Computed values

[r2SCAN meta-GGA] Co5B2P (I4/mcm), neutral B vacancy, B-rich: unrelaxed defect formation energy = 0.94 eV, ΔM_net = -0.8 μB
[r2SCAN meta-GGA] Al16Hf6Pd7 (Fm-3m), neutral Al vacancy, 32f site at (0.12, 0.12, 0.12), Al-rich conditions: unrelaxed defect formation energy = 2.03 eV, ΔM_net = 0.0 μB